* Zr3AlN (space group Cmcm), [010] axis strained by +3%, remaining dimensions unchanged: r2SCAN+rVV10 mean density of states in a window of roughly ±0.2 eV centred on E_F 0.535 states/eV per atom, E_strain 10.23 meV per atom, σ (uniaxial, tension positive) 6.080 GPa
* ZrInAl2 (space group P4/mmm): r2SCAN meta-GGA mean density of states in a window of roughly ±0.2 eV centred on E_F 0.486 states/eV per atom, shear modulus (VRH average) 49.73 GPa, modulus of elasticity (Hill average) 128.0 GPa, C11 149.5 GPa, C12 94.20 GPa, C13 59.88 GPa
* Eu (space group P63/mmc): WC mean density of states in a window of roughly ±0.2 eV centred on E_F 1.515 states/eV per atom, Fermi velocity averaged over the Fermi surface 2.976 10⁵ m/s, spin polarization near the Fermi level 26.64 %, largest on-site spin moment 6.847 μ_B [lab value: Eu (Im-3m): ordered moment = 5.9 μB (for Eu, average atomic moment, neutron diffraction)]
* Zr3SnN (space group Cmcm): HSE06 hybrid DFT mean density of states in a window of roughly ±0.2 eV centred on E_F 0.349 states/eV per atom